Calculated properties

α-cristobalite SiO2(101) with a single-silanol density of 4.9 nm⁻², reaction O-InMe2* + MeOH → O-InMe(OMe)* + CH4 (co-reactant's ligand exchange; following O-H* + InMe3 → O-InMe2* + CH4; the grafted In is bonded to one O and one OH of the surface), cell area 1.63 nm²
functional: HSE06-D3(BJ)//r2SCAN+rVV10
slab ε_LUMO referenced to the vacuum level (after the step, any evolved gas removed): -1.33 eV